Computed values

According to r2SCAN, Eu3Mg2Cu2P4 in P-3m1, no. 164 has an isotropic aggregate VS of 3.009 km/s and an elastic Debye temperature θD of 360.9 K.
According to PBEsol, ordered Sn0.75Ge0.25Se2 in C2, no. 5 has an isotropic aggregate VS of 1.269 km/s, an elastic Debye temperature θD of 135.8 K and a harmonic mean of the directional hole effective masses of 0.356 m_0.
At the SevenNet-0 (machine-learned potential) level, BaSr3Ag4Se6 in Cm, no. 8 shows an isotropic aggregate VS of 1.598 km/s and an elastic Debye temperature θD of 177.8 K.
According to PET-OMAD-S (machine-learned potential), Ta2WN3 in R32, no. 155 has an isotropic aggregate VS of 3.515 km/s and an elastic Debye temperature θD of 532.0 K.
According to PBEsol, LaZn in R-3m, no. 166 has an isotropic aggregate VS of 2.050 km/s and an elastic Debye temperature θD of 232.1 K.
According to PET-OMat-S (machine-learned potential), Sc4Ag4Al3In in Imm2, no. 44 has an isotropic aggregate VS of 2.667 km/s and an elastic Debye temperature θD of 328.1 K.
At the PET-MAD-S 1.6 (machine-learned potential) level, Rb2AcYTe2S2 in P2/m, no. 10 shows an isotropic aggregate VS of 2.093 km/s and an elastic Debye temperature θD of 209.8 K.
At the r²SCAN+D3(BJ) level, BaSeSO6 in R3, no. 146 shows an isotropic aggregate VS of 1.093 km/s and an elastic Debye temperature θD of 130.6 K.